Calculated properties

Task: estimate the DFT-r2SCAN result for orthorhombic BaSrCuGeSi2 in Fmmm.
Answer: electrons per atom (filled shells, Ba 5p) 6.0, band centre from the Fermi level (filled shells, Ba 5p) -13.36 eV, electrons per atom (filled shells, Cu 3d) 9.8, band centre from the Fermi level (filled shells, Cu 3d) -3.18 eV, electrons per atom (filled shells, Ge 4s) 1.5 and band centre from the Fermi level (filled shells, Ge 4s) -8.63 eV

Task: estimate the DFT-r2SCAN result for hexagonal Ba6Sn2Ge in P-62m.
Answer: volume 42.3 Å³ per atom